compound, symmetry, functional, result
Hf2Rh, I4/mcm, DFT-PBE, theoretical density 12.92 g/cm3; energy of cohesion 6.74 eV atom⁻¹; D(EF) 1.33 per eV per atom
ScNiSi, Imm2, DFT (r2SCAN), theoretical density 4.95 g/cm3; decomposition energy (negative if stable) 16 meV/atom; energy of cohesion 5.34 eV atom⁻¹; D(EF) 0.39 per eV per atom